Calculated properties

the aqueous cleavage of the Si-C bond of Si(OH)3-CH3 (a cluster model of a low-k organosilicate) by F⁻, no further explicit waters, etchant at 1 mol/L, associative path by DLPNO-CCSD(T)/CBS//B3LYP-D4 plus ωB97M-V/SMD solvation (remark: this method missed its lab check; the change with temperature is unreliable; B3LYP-D4 and ωB97M-V disagree, so the saddle may be misplaced; with so few waters the barrier may be far off) -> log10 of the pseudo-first-order Eyring rate constant per bond in s⁻¹ at 80 °C and 1 mol/L etchant -3.5
β-Si₃N₄(0001) (NH₂: 6.0 nm⁻², NH: 6.0 nm⁻²), band of the N-H stretch of weakly hydrogen-bonded NH bonded to two Si (2 modes per cell) at the reacting site before the step N-H* + SiHCl3 → N-SiHCl2* + HCl, lateral cell size 1.5 nm² by r²SCAN+rVV10 -> average length of the stretching bonds 1.021 Å, interatomic force constant along the bond axis, from the Cartesian Hessian 38.1 eV/Å², hydrogen-bonding distance r(H···N) 2.24 Å
interstitial H in amorphous In-Sn-Zn oxide (In:Sn:Zn = 3:1:2), 145-atom sample no. 2 by HISS + transition-state theory with r²SCAN prefactors (remark: a learned potential made the glass; the activation energy is too high, to judge by measurements on In-Ga-Zn oxides) -> effective activation energy of defect diffusion, charge state +1, 100 to 400 °C 1.01 eV, log10 of the diffusion prefactor in cm²/s (charge +1, 100 to 400 °C) -2.3
beta-Ga2O3 (space group C2/m), Sr on Ga's site, on the Ga site with 6 O neighbours at a mean 2.00 Å, net spin 1 μB at charge +2 and 2 μB at charge +1 by HISS (remark: the same atoms are lower as another defect; the spin is unsure; may be a broken-symmetry spin state; this method missed its lab check) -> (2+/+) CTL above the VBM 0.69 eV, (2+/+) CTL below the CBM 4.70 eV